Calculated properties

According to PBEsol, orthorhombic TiO2 (space group #62) has an E_f of -3.08 eV atom⁻¹. When TiO2 (tetragonal (γ)) is measured, the formation enthalpy is -944 kJ/mol (298 K).